Computed values

α-cristobalite SiO₂(101) with a surface NH₂ density of 4.9 nm⁻², reaction N-H* + HfCl4 → N-HfCl3* + HCl, surface cell area 1.63 nm²; ωB97M-V//r²SCAN+rVV10 (remark: not checked against measurements; the slab has a lower form; the surface is metastable, as it has a lower form); reaction energy to the adsorbed products, relative to the separated reactants: -0.71 eV; overall reaction energy, separated reactants to separated products: -0.44 eV; product desorption energy: 0.27 eV
bare TiN(100) surface, reaction Ru(chd)(CO)3 → Ru(chd)(CO)2* + CO* (Ru(chd)(CO)3 = tricarbonyl(1,3-cyclohexadiene)ruthenium) at a full inhibitor layer of butanethiol (bound by BuSH → C4H9S* + ½ H2; 5.6 per nm²), less one molecule per cell,, surface cell area 1.78 nm², p = 10 Pa; transition-state theory on r²SCAN+rVV10 (remark: not checked against measurements; an upper limit; from a constrained structure, not a true saddle; the final products' energy is unknown; the inhibitors move aside, over an unknown barrier; the reference layer relaxed to a lower form; the true top may be higher; with estimated vibrations); log10(net TOF / s⁻¹) at 150 °C, without competing reactions: -25.3; log10(net TOF / s⁻¹) at 250 °C, without competing reactions: -21.0; log10(net TOF / s⁻¹) at 350 °C, without competing reactions: -18.1
dissociative electron attachment to gas-phase B(SiCl₃)Cl₂ yielding B(SiCl₃)Cl⁻ + Cl; ωB97M-V//ωB97X-D3(BJ) (remark: not checked against measurements; a ground state's spin is unsure); thermochemical onset at 0 K: 3.37 eV
loss of one O atom from adsorbed CFO to the Co(0001) surface, leaving CF* and O*; harmonic transition-state theory on optB88-vdW//rev-vdW-DF2 (remark: the same calculation in rev-vdW-DF2 missed its lab check on barriers); decadic logarithm of the forward rate coefficient in s⁻¹ at 200 °C: 2.5; decadic logarithm of the forward rate coefficient in s⁻¹ at 300 °C: 4.3; decadic logarithm of the forward rate coefficient in s⁻¹ at 400 °C: 5.5; log10 of the reverse rate coefficient in s⁻¹ per surface site at 300 °C, for unit coverages of the reacting species: -0.1
gas-phase reaction SOCl2 → SCl2 + O; a collision-limit estimate on CCSD(T)//PBE0-D3(BJ) (remark: not checked against measurements); log10 of an upper bound on the high-pressure rate constant in s⁻¹ at 200 °C: -28.9; log10 of an upper bound on the high-pressure rate constant in s⁻¹ at 300 °C: -20.9; log10 of an upper bound on the high-pressure rate constant in s⁻¹ at 400 °C: -15.3
RhSi in #62, (111)-oriented surface, outer planes as cut: Rh/Si/Rh/Si at depths of 0.0/0.8/1.0/1.1 Å, axes: 5.6 × 3.1 × 6.4 Å; optB88-vdW//rev-vdW-DF2 (remark: not checked against measurements); E_vac − EF: 4.8 eV
In-Ga-Zn oxide (amorphous, 5:1:6 metal atomic ratio), O atom (bonded to 2 In and 2 Zn; 3.86 Å from the defect) at an O vacancy holding one H (charge -1; as H on metal; the missing O was bonded to 1 In, 1 Ga and 1 Zn; nearest metals Ga at 1.6 Å, In at 2.2 Å, Zn at 2.9 Å, In at 3.3 Å and In at 3.5 Å); LAK on r²SCAN geometries (remark: such values missed their lab check; a learned potential made the glass; it may ionize in a larger cell; metals trap two of the electrons, and in HSE06 such forms are almost never as stable as charge +1); ¹⁷O quadrupole coupling constant (C_Q): 4.42 MHz
gas-phase reaction CoCl2(OMe2) → CoCl2 + Me2O; a collision-limit estimate on ωB97M-V//PBE0-D3(BJ) (remark: not checked against measurements); log10 of an upper bound on the high-pressure rate constant in s⁻¹ at 200 °C: 7.9; log10 of an upper bound on the high-pressure rate constant in s⁻¹ at 300 °C: 9.4; log10 of an upper bound on the high-pressure rate constant in s⁻¹ at 400 °C: 10.5
ZnO, point defect v_O, net spin moment: 1 μB for charge +1, 0 μB for charge 0; HISS (remark: one charge is never the lowest (negative U); such values missed their lab check); classical (Franck-Condon) emission energy for radiative electron capture at charge +1: 0.18 eV; vertical photoionization energy for electron emission from charge state 0: 2.72 eV; vertical emission energy for radiative hole capture at charge state 0: 0.75 eV; vertical photoionization energy for hole emission from charge state +1: 3.28 eV
Si(111) surface with each topmost Si atom bonded to one H atom, etch step (*Si)SiBr3 + HCl(g) → *SiH + SiBr3Cl(g) (HCl breaking the last Si-Si back bond), cell area 1.15 nm²; HSE06-D3(BJ)//r²SCAN+rVV10 (remark: its k-points omit Γ, so the gap may be too wide); calculated electronic band gap of the thin slab prior to the step, with surface states included: 1.85 eV; highest occupied orbital energy of the initial slab on the absolute vacuum scale: -5.59 eV; vacuum-aligned LUMO level of the starting slab: -3.74 eV; calculated thin-slab energy gap at the reaction saddle point, taking surface states into account: 1.67 eV; calculated Eg (thin slab with surface states, after the step, any gaseous product desorbed): 1.85 eV; E_HOMO − E_vac of the slab (after the step, any gaseous product desorbed): -5.27 eV
reaction IrCp(CO)2* → Ir(CO)2* + (Cp)* on Si-terminated IrSi(011) (axes b < a < c); rev-vdW-DF2; d(Ir–C) at the transition state for the bond being cleaved: 2.60 Å; ν‡ (magnitude of the imaginary frequency, fixed slab): 147 cm-1; transition-state net Bader charge of the adsorbate: -1.15 e; ΔZPE‡ (forward): -0.05 eV
amorphous oxide of In and Ga in the atomic ratio 2:1, O atom (bonded to 1 In and 2 Ga; 2.91 Å from the defect) at interstitial H (charge -1; as a hydroxyl; nearest metals Ga at 2.4 Å, In at 2.7 Å, In at 2.8 Å, In at 2.8 Å and In at 3.2 Å); LAK on r²SCAN geometries (remark: such values missed their lab check; a learned potential made the glass; it may ionize in a larger cell; metals trap two of the electrons, and in HSE06 such forms are almost never as stable as charge +1); ¹⁷O quadrupole coupling constant (C_Q): 4.92 MHz
an isolated pair of neutral Be and Ge atoms, lowest electronic state found, head-on collision, by centre-of-mass energy; scalar-relativistic MP2 (remark: not checked against measurements); minimum interatomic separation R_min in a collision at 1000 eV: 0.3066 Å; minimum interatomic separation R_min in a collision at 3000 eV: 0.1855 Å
transition state of the gas-phase abstraction Ni(dmap)2 + OH → Ni(CH3N(CH3)CH2CH(CH2)O)(dmap) + H2O, doublet path; dmap: 1-dimethylamino-2-propoxide; ωB97X-D3(BJ); magnitude of the imaginary wavenumber: 1455 cm-1; internuclear distance R(C–O) of the additional bond between the two reactant fragments: 2.46 Å; order of the additional carbon-oxygen bond between the two reacting species from Mayer analysis: 0.12; sum of Hirshfeld charges on the atoms of the first reactant: 0.17 e; net spin population on the first reactant fragment: 0.43
isolated tungsten adatom on a two-layer pseudomorphic tungsten film on the (110) surface of molybdenum; RPBE (remark: the same calculation in r2SCAN+rVV10 missed its lab check on metal adatoms; the added element's arrangement is assumed); adatom adsorption energy, E_ads = E(slab+atom) − E(slab) − E(atom): -6.344 eV
gas-phase reaction La(NHtBu)3 → La(NH2)(NHtBu)2 + Me2C=CH2; PBE0-D3(BJ) (remark: not checked against measurements); ΔH(298 K) of reaction: 72.9 kJ/mol; ΔS(298 K, 1 bar) for the reaction: 205 J/(mol K)